According to r2SCAN, Ag4Al3InTe8 in #5 has a ΔH_f of -0.42 eV/atom. At the PET-OMat-S (machine-learned potential) level, Ti2Pd3Si2 in #160 shows an elastic modulus C44 of 37.06 GPa. At the PBEsol level, the CoPtCu(11-20) surface in #156 (film 5.3 angstroms in thickness) shows a magnetic moment per atom of 0.71 μB per atom. At the PBE level, ordered Zr0.5Ti0.5Si2 in #6 shows a density of states within about 0.4 eV of the Fermi energy of 0.281 states/eV per atom. According to LDA, the LaHg2(11-20) surface in #191 (film 7.5 angstroms in thickness) has a surface energy per unit area of 1.13 J m⁻². At the RPBE level, Hf2TiSnO8 in #8 (remark: doubtful) shows a harmonic mean of the directional hole effective masses of 6.438 m₀. According to r2SCAN, the point defect Tl_Hg (next to 4 Se) in Hg2Zn4Se5Te in #156 (25% Tl doping) has a lattice parameter along the a axis of 4.133 angstrom, a cell length c of 21.28 angstrom, an average distance from the dopant site to its 4 nearest neighbors of 2.910 angstrom and a relative change in mean atomic volume of 1.624 %. At the MACE-MPA-0 (machine-learned potential) level, YBiGa2O6 in #146 shows a transverse wave speed c_T in a polycrystalline solid of 2.752 km/s and a Debye temperature (elastic) of 397.8 K. According to LDA, Na substituting for Hf (site 1 of 2) in Hf2NbTi5Si8 in Pmm2 (1 in 4) has a density of states within about 0.4 eV of the Fermi energy of 0.604 states/eV per atom. According to PBE, TaVC in #156 has a density of states within about 0.4 eV of the Fermi energy of 0.509 states/eV per atom. At the PBEsol level, the TiGeSi(1 1 0) surface in #43 (film 6.4 angstroms in thickness) shows a density of states within about 0.2 eV of the Fermi energy of 0.664 states/eV per atom. At the r2SCAN+D4 level, a sheet of As4P3I3 in Cm (4 layers) (remark: doubtful) shows a vacuum work function of 4.91 eV. At the PBE level, a neutral Li interstitial in GaAlNAs in P3m1 (32-atom cell, from the pure elements) shows an E_form of -0.01 eV. At the BLYP level, the point defect Ti_Sb in a sheet of BiSbTe3 (site fraction 1/4) (remark: doubtful) shows an IP of 3.77 eV. According to r2SCAN, Se substituting for Cl (next to 2 K and 4 Na) in NaKCl2 in P4/mmm (1 in 16) has a lattice parameter along the a axis of 4.261 angstrom, a cell length c of 6.043 angstrom, an average distance from the dopant site to its 6 nearest neighbors of 3.102 angstrom and a relative change in mean atomic volume of 1.232 %. According to PBE, the TaSi2(1 0 1) surface in #139 (film 9.1 angstroms in thickness) has a surface energy per unit area of 2.07 J m⁻². At the PBE level, the point defect F_O (site 2 of 3) in theta-Al2O3 (8.33% F doping) shows a net spin magnetisation per cell of 1 μ_B and a highest spin magnetic moment among all atomic sites of 0.062 μ_B. At the PBEsol level, a sheet of HfTaSe2Te2 in Pm (2 layers) (remark: doubtful) shows a vacuum work function of 4.50 eV. According to WC, the point defect Ir_Pt (next to 4 Co and 8 Cu) in Co3Pt2Cu3 in #115 (25% Ir doping) has a density of states within about 0.4 eV of the Fermi energy of 1.059 states/eV per atom, an electron spin polarization in an energy window around E_F of -58.26 %, a net spin magnetisation per cell of 12.91 μ_B and a highest spin magnetic moment among all atomic sites of 1.889 μ_B. According to PBEsol, the (001) surface of CoCu3 in C2/c (7.0 Å film) has a density of states within about 0.2 eV of the Fermi energy of 0.885 states/eV per atom, an electron spin polarization in an energy window around E_F of -62.65 % and a highest spin magnetic moment among all atomic sites of 1.661 μ_B. According to PBE+D3(BJ), TiMoSe4 in #187 (remark: doubtful: the average over energy may be far from the value at the Fermi level itself, and can even change the other way) has a density of states within about 0.4 eV of the Fermi energy of 0.298 states/eV per atom. At the MACE-MPA-0 (machine-learned potential) level, a neutral O vacancy (site 2 of 8) in Mg2CdZnO4 in Cm (32-atom cell, from the pure elements) shows an E_form of 4.37 eV. According to Stillinger-Weber (force field), Cd2Hg2ZnS5 in #44 (remark: without LO-TO splitting) has a highest Γ-point phonon frequency of 437 cm⁻¹. At the MACE-MPA-0+D3(BJ) (machine-learned potential) level, Ba2Sn2Hf3ZrO12 in Cm shows a transverse wave speed c_T in a polycrystalline solid of 2.823 km/s and a Debye temperature (elastic) of 384.2 K.